Computed values

When cerium-doped ZrO<sub>2</sub> in the polar Pca2_1 phase, Ce on 6.25% of cation sites ((001) film at 0% biaxial strain, one quasi-random Zr30Ce2O64 cell, uniform polarization reversal with the polar and spacer layers swapping roles) is calculated with LDA (remark: not checked against measurements), the polarization switching barrier is 29.1 meV per formula unit, the energy difference between the reversed and initial states at fixed dopant positions is 0.0 meV per formula unit and the c-axis spontaneous polarization, half the polarization change on switching is 53.0 μC/cm².